We ran r²SCAN + transition-state theory with a kT/h prefactor on a dangling bond of Ge3≡Ge• type near the Ge(001)/GeO₂ interface (1.5 Å into the Ge from interface 2, total charge +1, reaction: Ge-H → bare Ge + H in a nearby bond) (remark: one path at one site in one model; more than one step, with one saddle converged; a carrier stays in the bands, so the reacting atoms have another charge; not checked against measurements) and found that its lg(k_f/s⁻¹), ZPE-corrected, at 125 °C is -7.2 and its lg(k_f/s⁻¹), ZPE-corrected, at 400 °C is 1.2. We ran HISS + transition-state theory with a kT/h prefactor on a Si dangling bond (backed by three O) near the interface of SiO2 on Si(001) (model 3) (3.6 Å into the amorphous SiO2 from interface 2, total charge 0, reaction: Si• + H2 → Si-H + H) (remark: one path at one site in one model; the same calculation in HSE06 missed its lab check) and found that its lg(k_f/s⁻¹), ZPE-corrected, at 125 °C is 8.5, its lg(k_f/s⁻¹), ZPE-corrected, at 400 °C is 10.5, its log10(k_rev/s⁻¹) with zero-point energy correction at 125 °C is 10.5 and its log10(k_rev/s⁻¹) with zero-point energy correction at 400 °C is 11.7. We ran RPBE + transition-state theory with a kT/h prefactor on a Si dangling bond (backed by two Si and one Ge, a centre of the Pb family) near the interface of SiO₂ on biaxially strained Si₀.₇₅Ge₀.₂₅(001) (in-plane lattice constant of Si) (0.9 Å into the Si0.75Ge0.25 from interface 1, total charge 0, reaction: Si-H → H in one of that atom's back bonds) (remark: one path at one site in one model; the same calculation in HSE06 missed its lab check) and found that its lg(k_f/s⁻¹), ZPE-corrected, at 125 °C is -7.5 and its lg(k_f/s⁻¹), ZPE-corrected, at 400 °C is 1.1. We ran HSE06 + transition-state theory with a kT/h prefactor on an O vacancy near the interface of amorphous HfO2 on amorphous InGa3Zn2O8 (0.7 Å into the amorphous InGa3Zn2O8 from interface 1, total charge 0, reaction: the O vacancy + H2 → 2 H on its cations) (remark: one path at one site in one model; an end point may not be fully relaxed; may include a change elsewhere in the stack; not checked against measurements) and found that its lg(k_f/s⁻¹), ZPE-corrected, at 125 °C is -4.3 and its lg(k_f/s⁻¹), ZPE-corrected, at 400 °C is 3.0. We ran HISS + transition-state theory with a kT/h prefactor on an O vacancy near the nitrided SiO₂/4H-SiC interface (polar faces) (0.4 Å into the amorphous SiO2 from interface 1, the Si face, (0001), of 4H-SiC against nitrided SiO2, total charge 0, reaction: Si-Si + H2 → Si-H + H-Si) (remark: one path at one site in one model; may include a change elsewhere in the stack; not checked against measurements) and found that its lg(k_f/s⁻¹), ZPE-corrected, at 125 °C is -12.6, its lg(k_f/s⁻¹), ZPE-corrected, at 400 °C is -2.0, its log10(k_rev/s⁻¹) with zero-point energy correction at 125 °C is -16.8 and its log10(k_rev/s⁻¹) with zero-point energy correction at 400 °C is -4.4. When near-interface oxygen vacancy in a-SiO₂/a-InGaZnO₄, structural model 2 (2.3 Å into the amorphous InGaZnO4 from interface 1, total charge +1, reaction: H in the O vacancy → the vacancy + H on a nearby anion) is calculated with HSE06 + transition-state theory with a kT/h prefactor (remark: one path at one site in one model; may include a change elsewhere in the stack; not checked against measurements), the lg(k_f/s⁻¹), ZPE-corrected, at 125 °C is -5.3 and the lg(k_f/s⁻¹), ZPE-corrected, at 400 °C is 2.3. When an O vacancy near the interface of amorphous Al2O3 on amorphous In3GaZn2O8 (2.6 Å into the amorphous In3GaZn2O8 from interface 1, total charge +1, reaction: H in the O vacancy → the vacancy + H on a nearby anion) is calculated with r²SCAN + transition-state theory with a kT/h prefactor (remark: one path at one site in one model; an end point may not be fully relaxed; may include a change elsewhere in the stack; more than one step, with one saddle converged; not checked against measurements), the lg(k_f/s⁻¹), ZPE-corrected, at 125 °C is -2.9 and the lg(k_f/s⁻¹), ZPE-corrected, at 400 °C is 3.8. We ran RPBE + transition-state theory with a kT/h prefactor on a dangling bond of Si3≡Si• type near the Si(001)/HfSiO₄ interface (0.6 Å into the Si from interface 1, the upper (001) face of Si against HfSiO4, total charge 0, reaction: Si-H → bare Si + H in a nearby bond) (remark: one path at one site in one model; the same calculation in HSE06 missed its lab check) and found that its lg(k_f/s⁻¹), ZPE-corrected, at 125 °C is -15.0, its lg(k_f/s⁻¹), ZPE-corrected, at 400 °C is -3.4, its log10(k_rev/s⁻¹) with zero-point energy correction at 125 °C is 3.4 and its log10(k_rev/s⁻¹) with zero-point energy correction at 400 °C is 7.5. When a near-interface Ga dangling bond backed by three N, SiO₂ on the polar faces of GaN (0.7 Å into the GaN from interface 1, the Ga face, (0001), of GaN against SiO2, total charge 0, reaction: Ga• + H2 → Ga-H + H) is calculated with r²SCAN+rVV10 + transition-state theory with a kT/h prefactor (remark: one path at one site in one model; the released atom ends up bonded, not free; the reactants have a lower arrangement; not checked against measurements), the lg(k_f/s⁻¹), ZPE-corrected, at 125 °C is 6.3 and the lg(k_f/s⁻¹), ZPE-corrected, at 400 °C is 9.2. When missing O atom near the interface of amorphous HfO₂ with amorphous InGaZnO₄ (5.7 Å into the amorphous HfO2 from interface 1, total charge +2, reaction: H in the O vacancy + H on a nearby anion → the vacancy + H2) is calculated with HSE06 + transition-state theory with a kT/h prefactor (remark: one path at one site in one model; the reactants have a lower arrangement; not checked against measurements), the lg(k_f/s⁻¹), ZPE-corrected, at 125 °C is 8.3 and the lg(k_f/s⁻¹), ZPE-corrected, at 400 °C is 10.4. When missing O atom near the interface of amorphous HfO₂ with amorphous In₃GaZn₂O₈ (0.0 Å into the amorphous HfO2 from interface 2, total charge +1, reaction: H in the O vacancy → the vacancy + H on a nearby anion) is calculated with HISS + transition-state theory with a kT/h prefactor (remark: one path at one site in one model; the reactants have a lower arrangement; not checked against measurements), the lg(k_f/s⁻¹), ZPE-corrected, at 125 °C is -5.2 and the lg(k_f/s⁻¹), ZPE-corrected, at 400 °C is 2.4. When a Si dangling bond (backed by three Si, a model of the Pb1 centre) near the interface of Si₄O₅N₂/Si(001) interface (1.0 Å into the Si from interface 2, total charge 0, reaction: Si-H + H′2 → Si-H′ + HH′) is calculated with r²SCAN+rVV10 + transition-state theory with a kT/h prefactor (remark: one path at one site in one model; an end point may not be fully relaxed; the same calculation in HSE06 missed its lab check), the lg(k_f/s⁻¹), ZPE-corrected, at 125 °C is -26.2, the lg(k_f/s⁻¹), ZPE-corrected, at 400 °C is -10.0, the log10(k_rev/s⁻¹) with zero-point energy correction at 125 °C is -26.2 and the log10(k_rev/s⁻¹) with zero-point energy correction at 400 °C is -10.0.